Computed values

Calculations on Hf₃STe₃Se₂ [P1, #1] with LDA (remark: doubtful: it includes the strain energy of another functional's geometry) yield an enthalpy of mixing ΔH_mix from the R3 end members Hf₃SSe₅ and Hf₃STe₅ of 6.929 meV atom⁻¹.

With HSE06, we obtain for the cesium silver chloride Cs₅AgCl₄ [I4/mmm, #139] (under uniaxial strain of -0.8% in the [001] direction) a lowest zone-centre optic mode frequency (negative when imaginary) of 16.22 1/cm.

With r2SCAN, we obtain for the Y-Cd-Cu compound YCdCu [I4mm, #107] an enthalpy of formation of -0.2 eV/atom.

Calculations on Mg5CdTeS2Se3 [Pmm2] with HSE06 yield a mean atomic volume of 21 A^3/atom.

Calculations on SrPbBrCl₃ [Pmm2, #25] with r²SCAN+rVV10 yield a mean atomic volume of 29 A^3/atom.

Calculations on the barium tin oxide Ba₃Sn₂O₇ [Cmmm, #65] with rigid-ion Morse (force field) (remark: without LO-TO splitting) yield a highest-frequency Γ mode without LO–TO splitting of 742 1/cm.

With r2SCAN, we obtain for Zn₃Se₂Te [Imm2, #44] ((001)-plane biaxial strain: -1.5%) a cell length a of 4.058 Å, a lattice constant b of 12.16 Å, a lattice parameter c of 5.900 Å, a volumetric mass density of 5.495 g/cm3, a mean nearest-neighbour (NN) spacing of 2.475 Å and a shortest center-to-vertex distance in the Zn coordination polyhedron of 2.449 Å.

With PET-OMat-S+D3(BJ) (machine-learned potential), we obtain for the gallium aluminum arsenide GaAlAs₂ [C2/m, #12] an enthalpy of formation of -0.2 eV/atom.